First-principles data

PdAs2(100) on Ag2ZnSnS4(110), fit 2 | r²SCAN+rVV10 with HSE06 band edges (remark: this method failed a lab check: a barrier's change between two metals on one substrate) | electron barrier: 0.000629 eV | hole barrier: 1.32 eV
Pnma CsPbBr3(010) on F-43m InP(100) | r²SCAN+rVV10 | work of separation: 0.777 J/m² | shortest distance across: 2.69 Å | interface dipole: 0.513 eV
F-43m HoAuSn(110) on R-3m RbTbS2(10-11) | r²SCAN+rVV10 with HSE06 band edges (remark: 4f levels left out) | valence offset (film less substrate): 2.73 eV | conduction offset (film less substrate): -0.354 eV
BaMgF4(010)/GaAs(110) | r²SCAN+rVV10 with HSE06 band edges | valence offset (film less substrate): -6.15 eV | conduction offset (film less substrate): 2.01 eV